DFT results

LaNi3ZnAl (space group P2/m) / r2SCAN / D_calc: 7.26 g/cm³ / energy relative to the most stable decomposition products: 50 meV/atom / cohesive energy E_c: 4.23 eV atom⁻¹ / D(E_F): 0.64 per eV per atom
MgAlVO4 (space group P41) / r2SCAN+U / largest site-resolved magnetic moment: 1.53 μB / saturation magnetic polarisation J_s: 0.00 T / energy of the lowest non-ferromagnetic order relative to the ferromagnetic state: -1 meV per magnetic atom
KPd3Pb2 (space group P6/mmm) / r2SCAN / D_calc: 9.23 g/cm³ / energy relative to the most stable decomposition products: 52 meV/atom / cohesive energy E_c: 3.41 eV atom⁻¹ / D(E_F): 0.50 per eV per atom
BaNiCrF7 (space group Imma) / PBE / formation energy per atom: -2.72 eV atom⁻¹
K3BeF5 (space group Fm-3m) / r2SCAN+rVV10 / formation energy per atom: -3.22 eV atom⁻¹
Fe2GeO5 (space group P1) / r2SCAN+U / average volume per atom: 10.2 Å³ per atom
Na2PdH4 (space group I4/mmm) / r2SCANh / total magnetic moment per atom: 0.00 Bohr magnetons per atom
CsCoFeTe3 (space group Ama2) / r2SCAN+rVV10 / calculated min. direct gap: 0.48 eV
V2OsB2 (space group P4/mbm) / PBE / modulus of rigidity (G): 195 GPa / tensile modulus: 480 GPa
TlCrCl3 (space group Cmcm) / PBE / D_calc: 4.36 g/cm³ / energy relative to the most stable decomposition products: 41 meV/atom / cohesive energy E_c: 3.10 eV atom⁻¹
ordered Ga0.5Al0.5P (space group Pmn21) / r2SCANh / total magnetic moment per atom: 0.00 Bohr magnetons per atom
MgTcO3 (space group R-3) / r2SCAN / μ_0M (r2SCAN): 0.00 T
LiBO2 (space group P2/c) / r2SCAN+rVV10 / modulus of rigidity (G): 35 GPa / tensile modulus: 88 GPa
SrHgO2 (space group P63/mcm) / r2SCAN / total magnetic moment per atom: 0.00 Bohr magnetons per atom
BOF (space group P63) / HSE06 / calculated min. direct gap: 11.18 eV
ZnBeS2 (space group I-42d) / PBE / formation energy per atom: -0.93 eV atom⁻¹
Co2Se2BrCl (space group Pmm2) / r2SCAN+rVV10 (remark: the magnetic order is undecided) / largest site-resolved magnetic moment: 0.13 μB / saturation magnetic polarisation J_s: 0.00 T / magnitude of the spin polarization at the Fermi level: 53 % / energy of the lowest non-ferromagnetic order relative to the ferromagnetic state: 2 meV per magnetic atom
Cs2ZrO3 (space group Cmcm) / r2SCAN / calculated min. direct gap: 4.44 eV
LaPt2Sn2 (space group P21/m), temperature: 1200 / PET-MAD, by heating in classical dynamics / T_s (first symmetry-changing transition of the MD-averaged structure, universal ML potential): 788 K
LaPtSb (space group P63/mmc) / r2SCAN / energy released on N2 uptake: 0.65 eV per molecule / gravimetric N2 uptake in the first step: 3.1 %
Ti2Fe3Si (space group R-3m) / r2SCAN / average volume per atom: 12.9 Å³ per atom
Li5Ni2O2F5 (space group I4/mmm) / r2SCAN+U fit to orders, Monte Carlo / Néel temperature from energy mapping: 142 K
PbMnO2 (space group Pnma) / r2SCAN+U / average volume per atom: 17.5 Å³ per atom
BaCoOS (space group Cmcm) / r2SCAN linear response / energy width of the spin-wave dispersion from a linear-response (LR) calculation: 81 meV / Weiss constant θ from linear-response J_ij: -430 K / spin-wave speed c from linear-response exchange parameters: 33.4 km/s